Calculated properties

| formula | case | theory | remark | core-level O 1s binding-energy shift (relative to O bonded to C in gaseous HCOOH) [eV] |
|---|---|---|---|---|
| rutile SnO2(110) hydroxylated to 4.7 terminal OH and 4.7 bridging OH per nm² | O atom (in CHO2; bonded to C; accepting an H bond from O) of the adsorbed product of the step OH* + HCOOH → O2CH* + H2O, surface coverage 0.78 nm⁻² | HSE06 ΔSCF on r2SCAN+rVV10 geometries | not checked against measurements; the product may have lower forms | -1.60 |